DFT results

DFT-r2SCAN run on amorphous multicomponent oxide with In, Ga and Zn cations in a mole ratio of 1:1:2, O atom (bonded to 1 In, 1 Ga and 1 Zn; 3.48 Å from the defect) at an O vacancy (charge +2; the missing O was bonded to 2 In and 2 Zn; nearest metals In at 2.0 Å, Zn at 2.4 Å, In at 2.5 Å, Zn at 3.2 Å and Zn at 3.3 Å) (remark: not checked against measurements; a learned potential made the glass; includes a lasting rearrangement of the glass; without the cell's charged background, about 0.2 eV higher per unit of positive charge; with the core hole its sign may differ) finished: O 1s binding energy shift without final-state effects, relative to the O average in the defect-free film = 0.23 eV, initial-state O 1s core-level binding energy shift relative to the same atom in the defect-free structure = -0.13 eV
HSE06 on r2SCAN+rVV10 geometries run on stack of α-In2Se3-type In2S3 (fourfold side up), α-In2Se3-type In2S3 (fourfold side down) and α-In2Se3-type In2S3 (fourfold side down) (bottom to top) in AcBbA BaAcB AbBcA stacking, registry given bottom first, anions in caps (remark: not checked against measurements; rough, as the gap is nearly or fully closed) finished: mean on-site electrostatic potential of layer 2 with respect to that of layer 1 (layers labeled from the bottom) = -7.7 mV, mean on-site electrostatic potential of layer 3 with respect to that of layer 2 (layers labeled from the bottom) = -1732.3 mV